Calculated properties

When antisite disorder in Hf2Si (I4/mcm) (long-range order parameter 0.74, where 1 is ordered and 0 random) is calculated with r²SCAN on PBEsol geometries, the DOS at EF is 0.56 states/(eV atom) and the energy per atom relative to the perfect crystal is 0.309 eV atom⁻¹. We ran LDA on PBEsol geometries on Cr randomly substituted for W in cubic tungsten (Im-3m) (N_defects/N_sites = 25.0/100) and found that its DOS at EF is 0.57 states/(eV atom). When Cl randomly substituted for Ni in cubic nickel monoaluminide (Pm-3m) (c = 11.8/100 per lattice site, or 24% relative to Ni sites only) is calculated with LDA on PBEsol geometries (remark: the lattice partly rebuilt itself on relaxing; a cell changed shape, which a film might not allow), the DOS at EF is 0.33 states/(eV atom). We ran PBEsol on the amorphous phase of Ni36Al24O40 (melt-quenched, spin-polarised run started ferromagnetic) (remark: its elements have begun to separate, so it may depend on the cell's size; one sample has a void; a learned potential made the glass) and found that its DOS at EF is 0.60 states/(eV atom). We ran r2SCAN on a free-standing 0.47 nm diameter [2-1-10] nanowire of Ti (P63/mmc) (3 atoms per repeat) (remark: magnetic here, unlike the bulk, perhaps spuriously; another spin state competes) and found that its DOS at EF is 0.897 states/(eV atom). We ran r²SCAN on PBEsol geometries on anti-site disordering in orthorhombic dicobalt silicide (Pnma) (Bragg–Williams order parameter 0.74, with 1 for perfect order and 0 for complete disorder, initialized ferromagnetically) (remark: any ferromagnetism of this host is weak, and may not be real; this functional tends to overestimate metals' moments) and found that its DOS at EF is 0.55 states/(eV atom) and its energy per atom relative to the perfect crystal is 0.113 eV atom⁻¹. We ran r²SCAN on PBEsol geometries on randomly placed Ar atoms on Ir sites in Ir (Fm-3m) (2.9 per 100 lattice sites) and found that its DOS at EF is 0.87 states/(eV atom). We ran RPBE on rescaled r²SCAN geometries on a self-supporting film (orientation (110), thickness 1.1 nm) of tetragonal Al3Os2 (I4/mmm) (number of atomic layers N = 5) and found that its DOS at EF is 0.784 states/(eV atom). When a free-standing [111] NW (diameter 0.62 nm) of cubic zirconium nitride (Fm-3m) (wire stoichiometry Zr10N10, 20 atoms in the 1D unit cell) is calculated with r2SCAN (remark: magnetic here, unlike the bulk, perhaps spuriously; another spin state competes), the smearing-broadened DOS(EF) for an in-gap Fermi level is 0.0443 states/(eV atom). When Ti randomly substituted for Al in tetragonal copper dialuminide (I4/mcm) (c = 11.9/100 per lattice site, or 18% relative to Al sites only) is calculated with LDA on PBEsol geometries, the DOS at EF is 0.52 states/(eV atom). We ran PBEsol + non-self-consistent spin-orbit coupling on rescaled r²SCAN geometries on a self-supporting film (orientation (112), thickness 0.81 nm) of tetragonal diplatinum silicide (I4/mmm) (number of atomic layers N = 4) and found that its DOS at EF is 0.390 states/(eV atom). We ran PBEsol on randomly placed Zr atoms on Ta sites in Ta (Im-3m) (12.0 per 100 lattice sites) and found that its DOS at EF is 1.4 states/(eV atom). We ran r2SCAN on a free-standing 0.44 nm thick (10-10) film of Pd2Al3 (P-3m1) (4 atomic layers, both faces Al-terminated) and found that its DOS at EF is 0.382 states/(eV atom). When the amorphous phase of Ni30Al45C25 (structure obtained by quenching the liquid) is calculated with PBEsol (remark: some light atoms bonded to each other; not fully relaxed; a learned potential made the glass), the DOS at EF is 0.28 states/(eV atom). When a free-standing [10-10] NW (diameter 0.48 nm) of hexagonal rhenium (P6_3/mmc) (periodic cell containing 6 atoms) is calculated with RPBE on rescaled r²SCAN geometries (remark: functionals differ widely on its moments), the DOS at EF is 1.23 states/(eV atom). When a self-supporting film (orientation (0001), thickness 1.08 nm) of hexagonal osmium (P6_3/mmc) (thickness: 5 atomic layers, adsorbate: F (ordered, top side only), coverage: 7.7 atoms/nm²) is calculated with PBEsol on rescaled r²SCAN geometries, the density of states at the Fermi energy per conductor atom is 0.822 states/(eV atom). When a free-standing [100] NW (diameter 1.71 nm) of tetragonal niobium phosphide (I4_1md) (wire stoichiometry Nb24P24, 48 atoms in the 1D unit cell) is calculated with r2SCAN (remark: magnetic here, unlike the bulk, perhaps spuriously), the DOS at EF is 0.430 states/(eV atom). When a free-standing 1.21 nm thick (110) film of Rh (Fm-3m) (9 atomic layers, with 9.8 N atoms/nm² adsorbed in an ordered layer on the top face) is calculated with RPBE on rescaled r²SCAN geometries (remark: functionals differ widely on its moments), the density of states at the Fermi energy per conductor atom is 1.73 states/(eV atom). When the amorphous phase of W72N18O10 (structure obtained by quenching the liquid) is calculated with LDA on PBEsol geometries (remark: a learned potential made the glass), the DOS at EF is 0.54 states/(eV atom). We ran PBEsol + non-self-consistent spin-orbit coupling on rescaled r²SCAN geometries on a free-standing [100] NW (diameter 0.79 nm) of orthorhombic rhodium silicide (Pnma) (wire stoichiometry Rh10Si10, 20 atoms in the 1D unit cell) (remark: partly reconstructed from the ideal cut) and found that its smearing-broadened DOS(EF) for an in-gap Fermi level is 0.146 states/(eV atom). We ran PBEsol on rescaled r²SCAN geometries on a free-standing [10-10] NW (diameter 0.58 nm) of hexagonal niobium disilicide (P6_222) (wire stoichiometry Nb5Si10, 15 atoms in the 1D unit cell) (remark: partly reconstructed from the ideal cut) and found that its DOS at EF is 0.517 states/(eV atom). We ran PBEsol on randomly placed interstitial O atoms in ZrSi2 (Cmcm) (5.9 per 100 lattice sites) and found that its DOS at EF is 0.25 states/(eV atom). When I randomly substituted for Al in cubic aluminum (Fm-3m) (N_defects/N_sites = 5.8/100) is calculated with PBEsol (remark: the lattice partly rebuilt itself on relaxing; a cell changed shape, which a film might not allow), the DOS at EF is 0.41 states/(eV atom). When randomly placed Cl atoms on Al sites in Al3Ti (I4/mmm) (D022 structure, 6.2 per 100 lattice sites, or 8% of the Al sites) is calculated with LDA on PBEsol geometries, the DOS at EF is 0.45 states/(eV atom). When a free-standing [001] NW (diameter 1.07 nm) of orthorhombic iridium monosilicide (Pnma) (wire stoichiometry Ir20Si20, 40 atoms in the 1D unit cell) is calculated with r2SCAN, the DOS at EF is 0.416 states/(eV atom). When a self-supporting film (orientation (001), thickness 1.07 nm) of orthorhombic titanium disilicide (Cmcm) (number of atomic layers N = 6) is calculated with PBEsol on rescaled r²SCAN geometries, the DOS at EF is 0.301 states/(eV atom). We ran PBEsol on antisite disorder in RuAl (Pm-3m) (long-range order parameter 0.00, where 1 is ordered and 0 random, begun with parallel moments) (remark: a cell changed shape, which a film might not allow; it may no longer have this structure; relaxed without spin) and found that its DOS at EF is 0.67 states/(eV atom) and its energy per atom relative to the perfect crystal is 0.326 eV atom⁻¹. We ran PBEsol on rescaled r²SCAN geometries on a self-supporting film (orientation (111), thickness 0.42 nm) of cubic osmium monosilicide (Pm-3m) (5-atomic-layer slab with two Si-terminated surfaces) and found that its DOS at EF is 0.826 states/(eV atom). When randomly placed Sn atoms on Si sites in CoSi2 (Fm-3m) (2.9 per 100 lattice sites, or 4% of the Si sites) is calculated with r²SCAN on PBEsol geometries, the DOS at EF is 0.31 states/(eV atom). We ran r2SCAN on a self-supporting film (orientation (110), thickness 4.09 nm) of tetragonal tungsten disilicide (I4/mmm) (number of atomic layers N = 18) and found that its DOS at EF is 0.181 states/(eV atom). When a free-standing [100] NW (diameter 0.62 nm) of cubic tantalum carbide (Fm-3m) (wire stoichiometry Ta6C6, 12 atoms in the 1D unit cell) is calculated with PBEsol on rescaled r²SCAN geometries, the DOS at EF is 0.538 states/(eV atom). When Mg randomly substituted for Mo in cubic molybdenum (Im-3m) (N_defects/N_sites = 6.0/100) is calculated with PBEsol, the DOS at EF is 0.57 states/(eV atom).